Computed values

1. TiBe13 in Fm-3c, #226: r²SCAN+rVV10 total magnetic moment per atom 0.0 μ_B/atom
2. CoOF in Cm: r²SCAN+U+rVV10 theoretical density 4.59 g/cm^3, decomposition energy ΔE_d (compound minus competing phases) 262 meV per atom
3. Sn5Sb2Te8 in R-3m, #166: r²SCAN+rVV10 theoretical density 6.36 g/cm^3, decomposition energy ΔE_d (compound minus competing phases) 5 meV per atom, cohesive energy E_c 3.09 eV/atom
4. LiCaC2N in C2/m, #12: DFT-r2SCAN theoretical density 2.26 g/cm^3, cohesive energy E_c 5.26 eV/atom
5. LiEuF3 in Pm-3m, #221: r²SCAN+U, with Eu²⁺ and U = 5 eV position of the lowest unoccupied 4f level (r2SCAN+U) 14.7 eV, uppermost filled 4f level position calculated with r2SCAN + Hubbard U 3.7 eV
6. Rb2Te3 in Pnma: r²SCAN+rVV10 shear modulus μ 8 GPa, elastic modulus (E) 21 GPa
7. Li2Mn2(SO4)3 in Cm, #8: r²SCAN+U ΔE_f -1.9 eV/atom
8. KLaMg2Pb2 in P4/nmm, #129, nonmagnetic calculation: DFT-r2SCAN theoretical density 5.62 g/cm^3, cohesive energy E_c 2.80 eV/atom, electronic DOS g(E_F) 0.38 per eV per atom
9. GdHg2Cd in Fm-3m, #225: DFT-r2SCAN largest atomic magnetic moment 7.13 Bohr magnetons, magnetic polarization J 0.00 T, magnitude of the spin polarisation of the Fermi-level density of states 0.0 %, FM stabilisation energy against the most favourable competing order -17 meV per magnetic atom
10. Hg3MnS2F6 in P-3m1, #164: r²SCAN+rVV10 ΔE_f -1.7 eV/atom
11. YbCuP in I41md: DFT-r2SCAN largest atomic magnetic moment 0.25 Bohr magnetons, magnetic polarization J 0.06 T, magnitude of the spin polarisation of the Fermi-level density of states 78 %, FM stabilisation energy against the most favourable competing order 1 meV per magnetic atom
12. Tl3InCl6 in P-3: HSEsol average volume per atom 36 Å3/atom
13. LiAg2RhF6 in R-3: DFT-r2SCAN theoretical density 6.04 g/cm^3, cohesive energy E_c 3.67 eV/atom
14. PbB2O3F2 in P3, #143: r²SCAN+rVV10 shear modulus μ 65 GPa, elastic modulus (E) 153 GPa
15. LaCdAsO in P4/nmm, #129: DFT-HSE06 theoretical direct band gap 1.92 eV
16. β-NaMnO2: r²SCAN+U shear modulus μ 70.8 GPa
17. BaZnGe2Se6 in P1, #1: DFT-PBEsol ΔE_f -0.7 eV/atom
18. AgGaB4S8 in C2, #5: DFT-r2SCAN ΔE_f -0.4 eV/atom
19. Na3AsF6 in C2/m, #12, compare: mixture: RPBE volume calculated with the RPBE functional 17.42 Å3/atom, ΔE_f (RPBE) -2.408 eV/atom
20. Li4Cu2Se3 in I4/mmm, #139: r²SCANh theoretical direct band gap 2.43 eV, theoretical density 4.27 g/cm^3, decomposition energy ΔE_d (compound minus competing phases) 29 meV per atom
21. AgUF6 in P4_2/mcm, #132: r²SCAN+U theoretical density 6.35 g/cm^3
22. Ag2Mg3S4 in I222: DFT-PBE theoretical density 3.25 g/cm^3, decomposition energy ΔE_d (compound minus competing phases) 62 meV per atom, cohesive energy E_c 3.34 eV/atom
23. half-Heusler LiBeAs: HSE06, on r²SCAN+rVV10's cells HSE06 bandgap shift for an in-plane strain of +1% -110 meV
24. PaBiSb in P4/nmm, #129: r²SCAN+rVV10 theoretical density 11.05 g/cm^3, decomposition energy ΔE_d (compound minus competing phases) 18 meV per atom, cohesive energy E_c 4.53 eV/atom, electronic DOS g(E_F) 0.75 per eV per atom
25. Zr2Fe12Si5 in C2, #5: DFT-r2SCAN average volume per atom 13 Å3/atom
26. KFe3TiO7 in P312: r²SCAN+U ΔE_f -2.1 eV/atom
27. V11FeB8 in P2/m, #10: DFT-r2SCAN ΔE_f -0.8 eV/atom
28. IrSbS in P2_1/c, #14, nonmagnetic calculation: DFT-r2SCAN theoretical density 9.93 g/cm^3, cohesive energy E_c 4.77 eV/atom; vs experiment: IrSbS (tolovkite, P213): density = 10.5 g/cm³ (calculated from X-ray cell)
29. Sc3RuC4 in Immm, #71: DFT-r2SCAN theoretical VBM–CBM gap 0.0 eV
30. Mg7Mn in Im-3m: DFT-r2SCAN theoretical density 2.20 g/cm^3, cohesive energy E_c 1.84 eV/atom, electronic DOS g(E_F) 0.406 per eV per atom
31. Rb2AuInI6 in C2/m: r²SCAN+rVV10 average volume per atom 41 Å3/atom
32. CaYB8 in Cmmm, #65: DFT-PBE ΔE_f -0.5 eV/atom